* antifluorite Be2C: TASK calculated excess of the least direct gap over the band gap in TASK 3.82 eV
* Li4WO5 [I4]: TASK calculated excess of the least direct gap over the band gap in TASK 0.07 eV
* CaGa2P2 [P63/mmc]: TASK calculated excess of the least direct gap over the band gap in TASK 1.09 eV
* Ag2 O3 [Fdd2]: TASK calculated excess of the least direct gap over the band gap in TASK 0.18 eV
* Al1 As1 S1 Zn1 [I212121]: TASK calculated excess of the least direct gap over the band gap in TASK 0.00 eV
* CaBe2P2 [P-3m1]: TASK calculated excess of the least direct gap over the band gap in TASK 0.94 eV
* Ba3 O4 Zn1 [R-3c]: TASK calculated excess of the least direct gap over the band gap in TASK 0.08 eV
* wurtzstannite Cu2CdGeS4: TASK calculated excess of the least direct gap over the band gap in TASK 0.00 eV
* Cd3 In2 S6 [R3]: TASK calculated excess of the least direct gap over the band gap in TASK 0.00 eV
* Hf1 O4 Sn1 [P2/c]: TASK calculated excess of the least direct gap over the band gap in TASK 0.08 eV
* Ca1 Ga4 O7 [C2/c]: TASK calculated excess of the least direct gap over the band gap in TASK 0.00 eV
* Be1 Cd1 Se2 [I-42d]: TASK calculated excess of the least direct gap over the band gap in TASK 0.00 eV